[DFT-PBEsol] isolated Ru adatom on Rh(110) (remark: functionals disagree on its spin): distance to the nearest Rh atom (at the easiest hop's saddle) = 2.33 Å, height above the clean surface's outermost atom (at the easiest hop's saddle) = 1.06 Å, Bader charge (at the easiest hop's saddle) = 0.13 e, magnitude of its Hirshfeld spin moment (at the easiest hop's saddle) = 0.00 μB